Calculated properties

LDA gives LaPtIn3 (space group I4mm) (+2% biaxial strain in the (001) plane, other dimensions held) a DOS near E$_F$ (about ±0.2 eV) of 0.519 states/eV per atom. GLLB-SC predicts that cubic calcium hexafluorotitanate (space group Fm$\bar{3}$m) has a calculated band-gap energy of 8.30 eV.